compound	space group	method	onset of direct absorption at 1 per μm [eV]	theoretical onset above band gap [eV]	onset of direct absorption at 10 per μm [eV]	direct absorption at 589 nm [per μm]	efficiency of an ideal solar cell 0.5 μm thick by direct absorption [%]
monoclinic VAl2KO6	C2/c, monoclinic	r2SCAN shifted to the HSE06 gap	4.68	0.07	5.14	0.00	0.0